| Formula | System | Theory | Quadrupolar coupling constant of ⁹¹Zr [MHz] | Voronoi atomic spin population ρ [electrons] |
|---|---|---|---|---|
| baddeleyite (zirconia) | N interstitial defect (Nᵢ), charge +2, spin 1/2, about C1 symmetry, nucleus: Zr with 7 O at 2.03 to 2.28 Å, 2.96 Å from the atom with the most spin | DD-PBE0 on HSE06 geometries | -28.1 | 0.008 |